DFT results

When Li<sub>2</sub>NaSe<sub>3</sub>S<sub>6</sub> (space group Imm2, no. 44) is calculated with hybrid DFT (HSE06), the density of states within about 0.4 eV of the Fermi level is 0.135 states/eV per atom.

We ran r²SCAN-L on AgSc<sub>3</sub>Mg<sub>4</sub> (space group Im-3m, no. 229) and found that its density of states within about 0.4 eV of the Fermi level is 0.860 states/eV per atom.

We ran DFT (r2SCAN) on Ti4NbWAl6 (space group C2/m) and found that its density of states within about 0.4 eV of the Fermi level is 0.632 states/eV per atom.

We ran DFT-PBEsol on Fe<sub>2</sub>Sb<sub>2</sub>O<sub>7</sub> (space group C2/m, no. 12) (in the unit cell of Fe<sub>2</sub>As<sub>2</sub>O<sub>7</sub>) and found that its density of states within about 0.4 eV of the Fermi level is 0.548 states/eV per atom, its spin polarisation near the Fermi level is -88.91 % and its largest spin moment on one atom is 3.461 μB.

When ordered Ba<sub>0.5</sub>Ca<sub>0.5</sub>NiRuGe<sub>2</sub> (space group C222, no. 21) is calculated with DFT (r2SCAN), the density of states within about 0.4 eV of the Fermi level is 0.404 states/eV per atom, the highest zone-centre vibration of the computed cell is 283.6 cm⁻¹ and the energy of mixing from CaNiRuGe2 and BaNiRuGe2 in the I-4m2 structure is 47.55 meV/atom.

When Y3Hf2ZrP6 (space group C2/m) is calculated with DFT (r2SCAN), the density of states within about 0.4 eV of the Fermi level is 0.343 states/eV per atom, the highest zone-centre vibration of the computed cell is 352.7 cm⁻¹ and the energy of mixing from YHfP2 and YZrP2 in the R-3m structure is -0.392 meV/atom.

We ran SCAN+rVV10 on Ta5NbC2N4 (space group Amm2) and found that its density of states within about 0.4 eV of the Fermi level is 0.230 states/eV per atom.

When Pt<sub>3</sub>SnTe<sub>8</sub> (space group C2/m, no. 12) is calculated with rev-vdW-DF2, the density of states within about 0.4 eV of the Fermi level is 0.394 states/eV per atom.

When Sn<sub>2</sub>Mn (space group I4/mcm, no. 140) is calculated with N12, the density of states within about 0.4 eV of the Fermi level is 0.666 states/eV per atom, the spin polarisation near the Fermi level is -26.43 % and the largest spin moment on one atom is 1.994 μB. Experimentally, Sn2Mn (I4/mcm) has an ordered moment of 2.3 μB (tetragonal, for Mn, neutron diffraction).

We ran DFT-PBEsol on Nb6AlIn2C3 (space group Cm) and found that its density of states within about 0.4 eV of the Fermi level is 0.379 states/eV per atom, its shear modulus (Hill average) is 113.8 GPa, its Young's modulus (Hill average) is 281.0 GPa, its highest zone-centre vibration of the computed cell is 655.1 cm⁻¹, its energy of mixing from Nb2InC and Nb2AlC in the R3m structure is 8.042 meV/atom and its Poisson's ratio (Hill average) is 0.234.

We ran TM on ordered Hf<sub>0.75</sub>Zr<sub>0.25</sub>Ge (space group Cm, no. 8) and found that its density of states within about 0.4 eV of the Fermi level is 0.363 states/eV per atom.

When Cu<sub>2</sub>V<sub>2</sub>Ti<sub>3</sub>Ta (space group Pmm2, no. 25) is calculated with DFT (r2SCAN), the density of states within about 0.4 eV of the Fermi level is 0.944 states/eV per atom, the highest zone-centre vibration of the computed cell is 350.3 cm⁻¹ and the energy of mixing from Ti2VCu and Ta2VCu in the P42/mmc structure is -11.65 meV/atom.

We ran mBEEF on NiCo<sub>2</sub>RuSi<sub>8</sub> (space group P4/mmm, no. 123) ((001) plane strained biaxially by +1%) (remark: doubtful) and found that its density of states within about 0.4 eV of the Fermi level is 0.336 states/eV per atom.

We ran hybrid DFT (HSE06) on CoTa<sub>5</sub> (space group P2/m, no. 10) and found that its density of states within about 0.4 eV of the Fermi level is 0.603 states/eV per atom, its spin polarisation near the Fermi level is -1.23 % and its largest spin moment on one atom is 1.828 μB.

When Ti2TaNbCu8 (space group C2/m) (-2% biaxial strain in the (010) plane) is calculated with r²SCAN+SOC, the density of states within about 0.4 eV of the Fermi level is 0.434 states/eV per atom.

We ran DFT (LDA) on BiTlAlAsTe<sub>4</sub> (space group P2/m, no. 10) and found that its density of states within about 0.4 eV of the Fermi level is 0.310 states/eV per atom, its shear modulus (Hill average) is 27.76 GPa, its Young's modulus (Hill average) is 69.12 GPa, its highest zone-centre vibration of the computed cell is 155.9 cm⁻¹, its Poisson's ratio (Hill average) is 0.245 and its longitudinal speed of sound in a polycrystal is 3.340 km/s.

When Pb<sub>7</sub>Y<sub>4</sub>Ge (space group Cm, no. 8) is calculated with optB88-vdW (remark: doubtful), the density of states within about 0.4 eV of the Fermi level is 0.571 states/eV per atom.

We ran HSEsol+SOC on RbCsO<sub>2</sub>Cl (space group Cm, no. 8) (remark: doubtful: the average over energy may be far from the value at the Fermi level itself, and can even change the other way) and found that its density of states within about 0.4 eV of the Fermi level is 0.518 states/eV per atom.

When Ga<sub>5</sub>NiCoLa (space group Imm2, no. 44) is calculated with DFT-PBEsol, the density of states within about 0.4 eV of the Fermi level is 0.425 states/eV per atom, the shear modulus (Hill average) is 52.69 GPa, the Young's modulus (Hill average) is 134.7 GPa, the highest zone-centre vibration of the computed cell is 331.2 cm⁻¹, the energy of mixing from LaCo2Ga5 and LaNi2Ga5 in the Immm structure is -4.063 meV/atom and the Poisson's ratio (Hill average) is 0.278.

When SnTi<sub>2</sub>ZrS<sub>8</sub> (space group P2/m, no. 10) ((001) plane strained biaxially by +1.5%) is calculated with GFN1-xTB (tight binding) (remark: doubtful: it relaxed to a cell whose proportions differ from the given one's by over 8%), the density of states within about 0.4 eV of the Fermi level is 0.968 states/eV per atom, the energy relative to the unstrained cell is 3.155 meV/atom and the mean in-plane stress, positive in tension is 1.733 GPa.

When InPd<sub>9</sub>Sb<sub>2</sub> (space group P-3m1, no. 164) (applied [0001]–[1-100] shear of +6.75%) is calculated with r²SCAN+SOC, the density of states within about 0.4 eV of the Fermi level is 0.365 states/eV per atom, the energy relative to the unstrained cell is 10.19 meV/atom and the shear stress is 2.832 GPa.

We ran DFT-PBEsol on Al<sub>8</sub>La<sub>3</sub>Ba (space group P3m1, no. 156) and found that its density of states within about 0.4 eV of the Fermi level is 0.612 states/eV per atom, its shear modulus (Hill average) is 34.80 GPa, its Young's modulus (Hill average) is 88.30 GPa, its elastic constant C11 is 122.8 GPa, its elastic constant C12 is 31.52 GPa and its elastic constant C13 is 44.97 GPa.

When Bi<sub>6</sub>La<sub>3</sub>SbAs<sub>2</sub> (space group C2/m, no. 12) ((010) plane strained biaxially by -0.5%) is calculated with DFT (r2SCAN), the density of states within about 0.4 eV of the Fermi level is 0.538 states/eV per atom, the energy relative to the unstrained cell is 0.520 meV/atom and the mean in-plane stress, positive in tension is -0.572 GPa.

We ran rVV10 on ZrW5N6 (space group P-3m1) and found that its density of states within about 0.4 eV of the Fermi level is 0.562 states/eV per atom.

We ran DFT (LDA) on InAu<sub>2</sub>Ag (space group P4/mmm, no. 123) and found that its density of states within about 0.4 eV of the Fermi level is 0.287 states/eV per atom.

We ran HSEsol on VW<sub>3</sub>Se<sub>4</sub>Te<sub>4</sub> (space group Pmm2, no. 25) and found that its density of states within about 0.4 eV of the Fermi level is 0.179 states/eV per atom.

When AlB2-type ZrB<sub>2</sub> is calculated with BEEF-vdW, the density of states within about 0.4 eV of the Fermi level is 0.106 states/eV per atom.

We ran HSE06+D3(BJ) on ordered HfS<sub>0.5</sub>Se<sub>0.5</sub>Te (space group P3m1, no. 156) and found that its density of states within about 0.4 eV of the Fermi level is 0.166 states/eV per atom.

When ZnSn<sub>3</sub>Ca<sub>2</sub> (space group P1, no. 1) is calculated with SOGGA, the density of states within about 0.4 eV of the Fermi level is 0.463 states/eV per atom.

When W3TaSe4Te4 (space group Pmm2) is calculated with hybrid DFT (HSE06), the density of states within about 0.4 eV of the Fermi level is 0.180 states/eV per atom.

We ran DFT (r2SCAN) on MgNbN2 (space group R-3m) and found that its density of states within about 0.4 eV of the Fermi level is 0.336 states/eV per atom.

We ran DFT (LDA) on Al<sub>2</sub>ZrSr<sub>2</sub>BaO<sub>9</sub> (space group P-3m1, no. 164) ((0001) plane strained biaxially by -0.5%) and found that its density of states within about 0.4 eV of the Fermi level is 0.631 states/eV per atom.